La<sub>5</sub>Os<sub>2</sub>O<sub>12</sub> [C2/m] / HSE06 / largest atomic moment: 0.74 μB / magnetisation: 0.00 T / lead of parallel spins over the best other order: -22 meV per magnetic atom
CrB-type ScSi [Cmcm], spin-orbit: if heavy / phonons alone in r2SCAN, at 300 K / phonon-limited resistivity at 300 K in r2SCAN, with any correction for spin-orbit coupling: 17.71 μΩ cm / mean free path of electrons at 300 K in r2SCAN, with any correction for spin-orbit coupling: 9.3 nm
TiGeSb [P4/nmm] / the Boltzmann equation for a metal (on r2SCAN's electron-phonon coupling, with PBEsol's spin-orbit correction) / mean free path of electrons at 300 K in r2SCAN, with any correction for spin-orbit coupling: 7.2 nm / phonon-limited resistivity at 300 K in r2SCAN, with any correction for spin-orbit coupling: 26.59 μΩ cm / resistivity at 300 K of a square wire 8 nm wide in r2SCAN, with any correction for spin-orbit coupling: 39.0 μΩ cm / Drude lifetime of the electrons at 300 K in r2SCAN, with any correction for spin-orbit coupling: 11.7 fs / ratio of the highest to the lowest resistivity by direction: 3.75 / phonon-limited resistivity at 300 K along the best direction: 20.09 μΩ cm
A-type Dy<sub>2</sub>O<sub>3</sub> / r2SCAN+rVV10 / formation energy: -3.9 eV/atom; vs experiment: Dy2O3 (C-type, Ia-3): formation enthalpy = -1863 kJ/mol (298.15 K)
FeN [F-43m] / r2SCAN / density: 5.31 g/cm³ / energy above competing phases: -114 meV/atom / cohesive energy: 4.88 eV/atom
MgHgSi<sub>2</sub>As<sub>4</sub> [I-4] / r2SCAN / share of the positive part of the expansion at 300 K that modes with a negative Grüneisen parameter cancel, by r2SCAN: 10 % / mean linear thermal expansion at 300 K in the full quasi-harmonic approximation by r2SCAN: 6.1 10⁻⁶/K / highest thermal expansion in any direction at 300 K by r2SCAN: 8.9 10⁻⁶/K / lowest thermal expansion in any direction at 300 K by r2SCAN: 0.1 10⁻⁶/K / thermal expansion along the least expanding axis at 300 K by r2SCAN: 0.1 10⁻⁶/K
Ag2InAlSe4 [I-4] / HSE06 / calculated least direct gap: 1.60 eV / density: 5.28 g/cm³ / energy above competing phases: 1 meV/atom
KFeMo2O8 [P-3m1] / r2SCAN+U / density: 3.48 g/cm³ / energy above competing phases: -7 meV/atom; vs experiment: KFeMo2O8 (P-3c1): density = 3.36 g/cm³ (directly measured density)
Mg2NbN3 [P21/c] / HSE06 / volume: 10 Å³/atom
Li6In3Sn [P21/m], (100) surface / r2SCAN / work function: 3.1 eV
CaAg<sub>3</sub>Ga<sub>2</sub>(130) surface [Cmmm] / r2SCAN / surface energy: 0.9 J/m2
Cu<sub>2</sub>Se<sub>3</sub>(211) surface [Pmma] / r2SCAN / work function: 5.4 eV